compound  symmetry  method  calculated electronic band gap [eV]  experiment
BaCu2SiS4  P3121, trigonal  hybrid DFT (HSE06)  3.26  -
La4Pd3Bi8  P-4m2, tetragonal  hybrid DFT (HSE06)  0.00  -
ferric titanate  Cmcm, orthorhombic  r²SCAN+U+rVV10  2.59  band gap = 2.3 eV (pseudobrookite, single crystal, approximate value)
Y8Sc7MoO24  P-1, triclinic  r²SCAN0  4.67  -